Calculated properties

Ba2ZnV2O8 (space group P21/c) / r2SCAN / crystal cohesive energy: 5.73 eV per atom
ulexite (NaCaB5O6(OH)6·5H2O) / r²SCAN+rVV10 / crystal cohesive energy: 4.78 eV per atom
RbScSe2O6 (space group P63mc, No. 186) / r²SCAN+rVV10 / crystal cohesive energy: 4.69 eV per atom
Li3BO3 (space group P21/c, No. 14) / r²SCAN+rVV10 / crystal cohesive energy: 5.26 eV per atom